| Compound | System | Method | Remark | Ground-state intrinsic atomic orbital charge q_IAO of Cu [e] |
|---|---|---|---|---|
| amorphous Al2O3 on amorphous InGaZnO4 | added Cu atom (bonded to 4 O at 1.91 to 2.02 Å; 2.1 Å into the amorphous InGaZnO4 from the interface) at Cu on Ga's site with added H (charge 0; spin moment 1 μB; 1.5 Å into the amorphous InGaZnO4 from the interface) in a stack | HSE06 | one small model of the interface; includes a wider rearrangement of the stack | 1.30 |